First-principles data

Compound, Symmetry, System, Theory, Electron affinity (EA) [eV]
Tl2CS3, No. 15, "(001) slab, S-terminated, with Tl beneath, from the bulk band edges", HSE, 2.80
C10H10Cl4MnN2, No. 15, "(110) slab, HCl-terminated, with Mn beneath, from the bulk band edges", r²SCAN+rVV10, 5.35
In3AlAs4, P-43m, "(210) surface, ending in half a plane of In over As, from the bulk band edges", HSE, 4.33
ScTiO3, No. 148, "(0001) slab, Sc-terminated, with 3 O beneath, from the bulk band edges", HSE, 3.93